Calculated properties

Crystal, Space group, Functional, ΔEf [eV atom⁻¹]
CdBaOSe, P63mc, r2SCAN+rVV10, -1.9